First-principles data

Si [Fd-3m], V on Si's site at the 90° Shockley partial, Burgers vector 1/6⟨112⟩, line along ⟨110⟩, glide plane (111), core structure: glide set, with the double-period reconstruction, one defect per 15.4 Å of line | HSE06 on r²SCAN geometries (remark: the same calculation in r2SCAN missed its lab check) | defect–dislocation binding energy at E_F = E_V + 0.09 eV, positive for attraction 1.06 eV | defect–dislocation binding energy at E_F = E_V + 0.97 eV, positive for attraction 0.99 eV
AsGa [F-43m], V_Ga at the As core of the 90° Shockley partial dislocation, Burgers vector 1/6⟨112⟩, line along ⟨110⟩, glide plane (111), core structure: glide set, with the double-period reconstruction, one defect per 16.0 Å of line | r2SCAN meta-GGA (remark: this method missed its lab check in Si; includes the potential of a charged line, which depends on the cell) | binding energy to the dislocation (positive = attractive) for a mid-gap Fermi level, charge state -3 at the core and -2 in the bulk 1.85 eV | binding energy to the dislocation in charge state -1 (positive = attractive) 1.82 eV | binding energy to the dislocation in charge state -2 (positive = attractive) 1.44 eV | binding energy to the dislocation in charge state -3 (positive = attractive) 1.90 eV
CSi [P63mc], Ni_Si at the C-core 90° Shockley partial in the basal plane, 4H polytype, Burgers vector 1/3⟨1-100⟩, line along ⟨11-20⟩, glide plane (0001), core structure: glide set, with the double-period reconstruction, one defect per 12.3 Å of line | HSE06 on r²SCAN geometries (remark: the same calculation in r2SCAN missed its lab check in Si) | defect–dislocation binding energy at E_F = E_V + 0.49 eV, positive for attraction 1.50 eV | defect–dislocation binding energy at E_F = E_V + 2.91 eV, positive for attraction 0.74 eV
Mo [Im-3m], Mg_Mo at the 71° mixed 1/2⟨111⟩ dislocation, slip vector 1/2⟨111⟩ on (110), line sense along ⟨111⟩, one defect per 8.1 Å of dislocation length | r²SCAN on PBEsol geometries (remark: this method missed its lab check in other metals) | binding energy to the dislocation (positive = attractive) 0.56 eV